amorphous HfO2 bearing 6.7 OH groups per square nanometer, Cl atom (bonded to Ge; accepting an H bond from O; one of 3 alike) of intact adsorbed GeCl4, at a coverage of 0.84/nm² by HSE06 ΔSCF on r²SCAN+rVV10 geometries (remark: not checked against measurements; one small patch, and a learned potential made the glass; at best metastable, as a reacted form is lower) => core-level Cl 2p3/2 binding-energy shift (relative to Cl bonded to Ge in gaseous GeCl4) -3.50 eV